{"formula": "Al", "sg": "Fm-3m", "case": "substrate-free layer, 2.3 nm thick, parallel to the (111) plane, d = 10 ML, current parallel to [1-21], T = 300 K", "xc": "PBEsol on rescaled r²SCAN geometries", "remark": "not checked against measurements", "ballistic Landauer conductance per width [G₀/nm]": 35.6, "ballistic electrical conductance divided by cross-section area [×10¹⁵ S/m²]": 1.19, "ratio of ballistic conductance per cross-sectional area to that of the bulk": 0.792, "conductivity relative to bulk at the same constant relaxation time": 0.656}
{"formula": "MoO2I adsorbed on Si-terminated tetragonal MoSi2(112)", "xc": "RPBE//rev-vdW-DF2", "remark": "the same calculation in rev-vdW-DF2 missed its lab check; the surface itself rearranges", "surface binding energy of the adsorbate, E_b (negative if bound) [eV]": -3.71, "formation energy relative to Mo(s), HI(g), H2O(g) and H2(g) [eV]": -2.45}
{"formula": "zincblende Al0.67Sc0.33N with 18.8% Hf and 6.25% charge-compensating vacancies on the cation sublattice", "case": "no applied stress, one SQS realization with cell contents Al20Sc16Hf9N48", "xc": "r²SCAN+rVV10", "average QTAIM atomic charge of Sc [e]": 1.87, "average QTAIM atomic charge of Al [e]": 2.48, "average QTAIM atomic charge of Hf [e]": 2.30, "average QTAIM atomic charge of N [e]": -2.09}
{"formula": "amorphous Al2O3 surface with an OH density of 7.2 nm⁻²", "case": "tetrakis(dimethylamido)hafnium adsorbed on a full inhibitor layer of ethanol (bound by EtOH + OH* → C2H5O* + H2O; 5.4 per nm²), 1.11 nm² supercell", "xc": "rev-vdW-DF2//r²SCAN+rVV10", "remark": "not checked against measurements; one patch of a glass that a learned potential made; the slab has a lower form", "adsorption energy of the intact molecule, negative when bound [eV]": -0.68}
{"formula": "gas-phase reaction Co(EtCp)2 → Co(EtCp) + EtCp", "xc": "a collision-limit estimate on ωB97M(2)//PBE0-D3(BJ) with Lindemann falloff", "remark": "not checked against measurements; far from the other functionals; a ground state's spin is unsure", "decadic logarithm of the maximum rate coefficient in s⁻¹ at 300 °C in 100 Pa of N2": -21.2}
{"formula": "Mg-substituted ZnO in the layered hexagonal phase, kept flat, with Mg at 50% cation-site occupancy", "case": "in-plane lattice fixed to that of wurtzite (0001) at +2% biaxial strain, one Zn24Mg24O48 special quasirandom structure", "xc": "DFT-LDA", "remark": "not checked against measurements", "energy referenced to the wurtzite film [meV per formula unit]": 71.1}
{"formula": "elementary step SiCl2OH* + * → SiClOH* + Cl* on tetragonal WSi2(112) with Si termination", "xc": "harmonic transition-state theory on r²SCAN+rVV10//rev-vdW-DF2", "remark": "the same calculation in rev-vdW-DF2 missed its lab check on barriers; the saddle is mainly another motion than the bond's breaking", "log10 k_fwd (s⁻¹) at 200 °C": 9.1, "log10 k_fwd (s⁻¹) at 300 °C": 9.7, "log10 k_fwd (s⁻¹) at 400 °C": 10.2, "log10 of the backward rate constant in site⁻¹ s⁻¹ at 300 °C and unit coverages": 6.6}
{"formula": "hexafluoroacetylacetone (enol) adsorbed on amorphous InGaZnO4 with 6.9 OH per nm²", "case": "adsorbed without dissociation, 0.86/nm²", "xc": "r²SCAN+rVV10", "remark": "one small patch, and a learned potential made the glass; the surface is metastable, as it has a lower form; at best metastable, as a reacted form is lower in r2SCAN+rVV10; a bond of the surface opens", "Bader net charge on the adsorbed molecule or its fragments [e]": -0.29, "E_vac(after adsorption) − E_vac(before adsorption) [eV]": 0.36}
{"formula": "gas-phase reaction Zr(iPr)Cl3 → ZrHCl3 + propene", "xc": "CCSD(T)//PBE0-D3(BJ)", "remark": "not checked against measurements; the saddle lies below the separated products", "one-step activation enthalpy at 298 K [kJ/mol]": 117.2}
{"formula": "monoclinic ZrO2, space group P21/c, doped with lanthanum (6.25% of cation sites) and containing 1.56% compensating oxygen vacancies", "case": "lattice-matched to the polar phase's (111) plane under -3% biaxial strain, own minimum-energy orientation, cation disorder from a single Zr30La2O63 SQS", "xc": "r²SCAN+rVV10", "mean Born charge of lanthanum [e]": 4.35, "mean Born charge of zirconium [e]": 5.30, "mean Born charge of oxygen [e]": -2.66}
{"formula": "the gas-phase dissociation IrCp(CO)(CNMe)⁺ → IrCp(CO)⁺ + CNMe", "case": "CNMe: methyl isocyanide", "xc": "ωB97M-V//ωB97X-D3(BJ)", "remark": "not checked against measurements; far from the other functionals", "reaction energy for dissociation at 0 K [eV]": 3.28}
{"formula": "4H-SiC(0001), with one H on each top Si atom, after adsorbing 3.1 HCl per nm²", "case": "0.98 nm² surface cell", "xc": "r²SCAN+rVV10", "remark": "a rebuilt layer, which a real surface needn't reach; on the hexagonally stacked one of this polytype's two terraces", "mean atoms-in-molecules (AIM) charge by Bader partitioning for added Cl with Si coordination number 1 [e]": -0.78, "d_Cl-Si (avg.), added Cl bound to 1 Si [Å]": 2.066}
{"formula": "the aqueous cleavage of the Si-O bond of Si(OH)3-OSiH3 (a cluster model of SiO2) by acid hydrolysis with H3O⁺", "case": "2 further explicit waters, etchant at 1 mol/L, associative path", "xc": "r²SCAN-D4/SMD//B3LYP-D4", "remark": "this method missed its lab check; probably too high, as the hydronium must stay beside the bond", "Gibbs free energy of activation ΔG‡ at 25 °C for the greatest climb from the reactants or any previously reached minimum [kJ/mol]": 79.3, "base-10 logarithm of the per-bond Eyring rate in s⁻¹ at 25 °C and an etchant concentration of 1 mol L⁻¹": -1.1}
{"formula": "an interstitial O2 molecule in amorphous Ga-Zn oxide (Ga:Zn = 1:1)", "case": "at a site beside a void where it rests at charge 0 as a triplet O2 molecule, with O bonded to no metal, and O bonded to no metal", "xc": "HSE06 (relaxed in HSE06)", "remark": "a learned potential made the glass; not checked against measurements, and a related check on crystals missed; one site in one model", "(-2/0) defect level below the bottom of the conduction band [eV]": 0.79, "(-1/0) defect level below the bottom of the conduction band [eV]": 0.87, "(-2/-1) defect level below the bottom of the conduction band [eV]": 0.71}
{"formula": "F⁻-induced Si–O bond scission in Si(CH3)(OH)2–OSiH3 (low-k SiCOH cluster model) in aqueous solution", "case": "3 additional explicit H₂O, etchant at 1 mol L⁻¹, associative reaction path", "xc": "r²SCAN-D4/SMD//B3LYP-D4", "remark": "this method missed its lab check; the change with temperature is unreliable", "base-10 logarithm of the per-bond Eyring rate in s⁻¹ at 80 °C and an etchant concentration of 1 mol L⁻¹": 2.7}
{"formula": "Dy2O3", "sg": "Ia-3", "case": "C at the Dy position, at the 24d position, 6 × O at ⟨d⟩ = 2.28 Å", "xc": "DD-RSH-CAM", "r_min(C–O), charge state q = +1 [Å]": 1.26, "magnitude of the C displacement from its lattice site for defect charge +1 [Å]": 1.19, "r_min(C–O), charge state q = -1 [Å]": 1.29, "magnitude of the C displacement from its lattice site for defect charge -1 [Å]": 1.73, "r_min(C–O), charge state q = -3 [Å]": 1.47, "magnitude of the C displacement from its lattice site for defect charge -3 [Å]": 2.22}
{"formula": "fourth transition state in the aqueous cleavage of the Si-N bond of Si(NH2)2F-NH2 (a cluster model of silicon nitride) by H3PO4", "case": "3 further explicit waters, etchant at 1 mol/L, associative path; at this point: H transfer", "xc": "ωB97M-V/SMD//B3LYP-D4", "Wiberg bond index (WBI) for the Si-N bond to the departing group": 0.49, "IAO partial charge of the central Si [e]": 1.81, "IAO partial charge of the leaving nitrogen atom [e]": -0.77}
{"formula": "gaseous GaH2", "xc": "PBE0-D3(BJ)", "molecular dipole [D]": 0.19, "HOMO energy level [eV]": -5.59, "calculated ΔE_HOMO-LUMO [eV]": 3.20, "ZPE [kJ/mol]": 26.4, "S°(298 K) [J/(mol K)]": 225, "wavenumber of the strongest IR-active mode in the harmonic approximation [cm⁻¹]": 1872}
{"formula": "clean NiAl(110)", "case": "surface Al atom (bonded to 6 Ni and 2 Al, and to F of the adsorbate; 0.1 Å above the adsorbate-free surface's top heavy atom) beside reacted CF2 (split into CF (on Al and Ni) and F (on Al)), 1.08 nm⁻² coverage", "xc": "RPBE ΔSCF on r²SCAN+rVV10 geometries", "remark": "its lab check passed, but had no case like this; other products may be lower", "ΔE_B(Al 2p3/2) relative to the substrate line [eV]": 0.47}
{"formula": "polar orthorhombic (Pca21) ZrO2 with uncompensated vacancies on 3.12% of the O sites", "case": "(001) film at +2% biaxial strain, Zr32O62 cell, single domain, axis 1 the long one and 3 along the polarization as counted from fluorite", "xc": "DFT (PBEsol)", "remark": "not checked against measurements", "stiffness tensor element c44 [GPa]": 77, "stiffness tensor element c55 [GPa]": 72, "stiffness tensor element c66 [GPa]": 101}
{"formula": "(001)-stacked superlattice of perovskite-structured SrTiO3 and SrHfO3", "case": "1 and 1 cation planes in turn, stress-free, space group Pc, pseudocubic axes a ≤ b", "xc": "r²SCAN+rVV10", "remark": "not checked against measurements; the cell is polar, so this may be a frozen ferroelectric's response; its symmetry isn't settled; omits the quantum motion that keeps real SrTiO3 non-polar", "ionic polarisation using formal charges [μC cm⁻²]": 12.3}
{"formula": "one added water molecule (whole or as two hydroxyls) in amorphous Ga-Zn oxide (Ga:Zn = 2:1)", "case": "charge 0, as two hydroxyls, with O bonded to Zn at 2.03 Å, Zn at 2.10 Å, Zn at 2.11 Å, and O bonded to Ga at 1.88 Å, Zn at 2.09 Å", "xc": "r2SCAN meta-GGA", "remark": "a learned potential made the glass", "largest harmonic vibrational wavenumber with only the defect atoms free to move [cm⁻¹]": 3772, "⟨q_Bader⟩ of those O atoms [e]": -1.25}
{"formula": "bare Mo(110) versus 4H-SiC(0001), with one OH on each top Si atom", "case": "initial uptake of MoCl5 after the inhibitor aniline (100 Pa; a full layer wherever it stays), precursor pressure at the surface 10 Pa", "xc": "transition-state theory on rev-vdW-DF2//r²SCAN+rVV10 (no better than guessing on published processes)", "remark": "this method missed its lab check on sticking probabilities; first steps on ideal surfaces, not a film's selectivity; this approach missed its lab check on selectivity; uptake on hydroxylated SiC may be too high", "log10 of the uptake rate on Mo(110) over that on hydroxylated SiC at 400 °C": 5.3, "log10 of the uptake rate on Mo(110) over that on hydroxylated SiC at 550 °C": 4.6}
{"formula": "GaP(001) 2×2 surface under H coverage", "case": "reaction Ga(CH3)3(g) + H* → Ga(CH3)2* + CH4(g) (exchange with a surface group; the molecule's C atom bonds to the surface group's H atom, and the rest of the molecule stays on the surface) at a surface P atom, 1.18 nm² periodic cell with one H atom on every dimer", "xc": "transition-state theory on ωB97M-V//r²SCAN+rVV10", "remark": "not checked against measurements", "log10 of the gas-surface reaction rate in s⁻¹ per free site at a reactant gas pressure of 1 Torr and 400 °C": -4.4, "log10 of the gas-surface reaction rate in s⁻¹ per free site at a reactant gas pressure of 1 Torr and 550 °C": -3.6, "log10 of the gas-surface reaction rate in s⁻¹ per free site at a reactant gas pressure of 1 Torr and 700 °C": -2.9, "log10 of the rate constant in s⁻¹ from the adsorbed state at 400 °C": 1.8, "log10 of the rate constant in s⁻¹ from the adsorbed state at 550 °C": 3.8, "log10 of the rate constant in s⁻¹ from the adsorbed state at 700 °C": 5.1}
{"formula": "amorphous In-Ga-Zn oxide (In:Ga:Zn = 3:1:1)", "case": "metal with a share of the trapped electrons at an O vacancy holding one H (charge -1; with two electrons trapped on metals)", "xc": "r²SCAN ΔSCF", "remark": "not checked against measurements; a learned potential made the glass; without the cell's charged background, about 0.2 eV higher per unit of positive charge; most sites may ionize in a larger cell; some sites include a lasting rearrangement of the glass; most sites are probably less stable than at charge +1", "mean shift in Ga 2p core-electron binding energy (ΔCEBE) across 5 sites where the atom is gallium, measured from that element's average in the defect-free film [eV]": -0.42, "lower end of the range of Ga 2p binding-energy shifts ΔE_b at 5 Ga sites (zero at the Ga mean of the film without defects) [eV]": -0.83, "Ga 2p core-level binding energy shift relative to the Ga average in the defect-free film (maximum over 5 sites where the atom is Ga) [eV]": -0.05, "mean shift in In 3d core-electron binding energy (ΔCEBE) across 10 sites where the atom is indium, measured from that element's average in the defect-free film [eV]": -0.47, "lower end of the range of In 3d binding-energy shifts ΔE_b at 10 In sites (zero at the In mean of the film without defects) [eV]": -0.98, "In 3d core-level binding energy shift relative to the In average in the defect-free film (maximum over 10 sites where the atom is In) [eV]": -0.11}
{"formula": "bare Si(100), with buckled dimers (p(2×2)) versus amorphous HfO2 with 6.7 OH per nm²", "case": "initial uptake of methylsilane with no inhibitor, precursor at 10 Pa", "xc": "transition-state theory on rev-vdW-DF2//r²SCAN+rVV10 (no better than guessing on published processes)", "remark": "this method missed its lab check on sticking probabilities; first steps on ideal surfaces, not a film's selectivity; one patch of a glass that a learned potential made; the limits are for a further step that takes 1 s or no time; this approach missed its lab check on selectivity; uptake on bare Si may be too low", "log10(uptake rate on bare Si / uptake rate on HfO2) at 600 °C (lower bound)": 1.1, "upper limit at 600 °C of log10(uptake rate on bare Si / uptake rate on HfO2)": 2.8}
{"formula": "clean W(110)", "case": "reaction [C4H7O]* + MoOCl4 → Cl* + [C4H7O]MoOCl3* at a full inhibitor layer of butanal (bound by butanal → C4H7O* + ½ H2; 4.0 per nm²), 1.48 nm² periodic slab, gas held at 10 Pa", "xc": "transition-state theory on r²SCAN+rVV10", "remark": "not checked against measurements; from a constrained structure, not a true saddle; the top may be a constrained point on the way into the layer; with estimated vibrations", "log10 of the backward rate constant (s⁻¹) at 400 °C": 7.9}
{"formula": "Si occupying Al sites at the coincidence-lattice interface of RuAl(110) against Ta-terminated TaN(0001) (WC structure)", "case": "solute coverage 1 atom per 1.51 nm², 6:10 coincidence cell, 24.7° rotation, TaN strained 1.6% and -0.5%", "xc": "r2SCAN meta-GGA", "remark": "not checked against measurements; an idealized interface, with no sites tried inside the TaN", "E_seg,min (from a substitutional site in bulk RuAl, negative if bound) [eV]": -0.23}
{"formula": "gaseous YBr", "case": "name: yttrium monobromide", "xc": "ωB97M-V without VV10//ωB97X-D3(BJ)", "μ_tot [D]": 2.86}
{"formula": "bcc Mo(110) metal-to-metal contact with an interfacial layer of melt-quenched MoO3, ca. 4 Å thick", "case": "best of 3 small samples by total energy, bottom/middle/top order, close-packed rows ∥ close-packed rows", "xc": "RPBE", "remark": "the same calculation in r2SCAN missed its lab check; a learned potential made the glass; the film has reacted with the leads", "W_sep (rigid) at the weakest rigid cut [J/m²]": 2.10, "relaxed W_sep at the weakest rigid cut [J/m²]": 0.90, "W_sep (rigid), lower Mo to MoO3 [J/m²]": 5.71, "rigid W_sep at the MoO3/upper Mo interface [J/m²]": 6.06}
{"formula": "rhombohedral GeTe", "case": "Si interstitial defect", "xc": "r²SCAN+rVV10", "remark": "the spin is unsure; a lower state may be missing", "number of unpaired electrons in the +1 charge state": 1, "number of unpaired electrons in the -1 charge state": 1, "number of unpaired electrons in the -2 charge state": 0.0}
{"formula": "scandium-doped wurtzite GaN (50% of cation sites) with dopants filling consecutive basal planes in turn", "case": "fully relaxed Ga24Sc24N48 supercell", "xc": "r²SCAN+rVV10", "unit-cell dimension a [Å]": 3.336, "lattice parameter c [Å]": 5.309}